rhombohedral PdPtF6 (R-3), temperature: 300 K | r2SCAN | lattice thermal conductivity (a) 8.1 W/(m K) | lattice thermal conductivity (b) 8.1 W/(m K) | lattice thermal conductivity (c) 12 W/(m K)
CuAu-I Ga0.5Al0.5As, temperature: 600 K | r2SCAN | lattice thermal conductivity 19 W/(m K) | isotopically pure lattice thermal conductivity 19 W/(m K) | lattice thermal conductivity in 100 nm grains 9.1 W/(m K) | lattice thermal diffusivity 11 mm²/s | isochoric heat capacity 1.77 MJ/(m³ K) | heat capacity weighted anharmonic linewidth percent of frequency 0.89
Mg2Co3CrS8 (R-3m), at 600 K | r2SCAN | lattice thermal conductivity 9.2 W/(m K) | isotopically pure lattice thermal conductivity 9.2 W/(m K) | lattice thermal conductivity in 100 nm grains 5.5 W/(m K) | lattice thermal diffusivity 4.0 mm²/s | isochoric heat capacity 2.32 MJ/(m³ K) | heat capacity weighted anharmonic linewidth percent of frequency 1.1
monoclinic LiFeGe2O6 (C2/c), temperature: 600 K | r²SCAN+U | lattice thermal conductivity (a) 2.4 W/(m K) | lattice thermal conductivity (b) 2.5 W/(m K) | lattice thermal conductivity (c) 3.7 W/(m K)
triclinic ordered CaZr0.5Ti0.5SiO5 (P-1), temperature: 300 K | r2SCAN | lattice thermal conductivity (a) 3.1 W/(m K) | lattice thermal conductivity (b) 3.7 W/(m K) | lattice thermal conductivity (c) 2.9 W/(m K)
rhombohedral Ba2Hf7O16 (R-3), temperature: 600 K | r2SCAN | lattice thermal conductivity 2.6 W/(m K) | isotopically pure lattice thermal conductivity 2.6 W/(m K) | lattice thermal conductivity in 100 nm grains 2.2 W/(m K) | lattice thermal diffusivity 0.87 mm²/s | isochoric heat capacity 2.99 MJ/(m³ K) | heat capacity weighted anharmonic linewidth percent of frequency 5.8
BaSrF4 (P4/mmm), at 300 K | r2SCAN | lattice thermal conductivity 5.7 W/(m K) | isotopically pure lattice thermal conductivity 5.7 W/(m K) | lattice thermal conductivity in 100 nm grains 3.8 W/(m K) | lattice thermal diffusivity 2.7 mm²/s | isochoric heat capacity 2.12 MJ/(m³ K) | heat capacity weighted anharmonic linewidth percent of frequency 2.9
orthorhombic Rb2MnCrS4 (Fddd), temperature: 300 K | r²SCAN+rVV10 | lattice thermal conductivity (a) 1.8 W/(m K) | lattice thermal conductivity (b) 0.60 W/(m K) | lattice thermal conductivity (c) 0.46 W/(m K)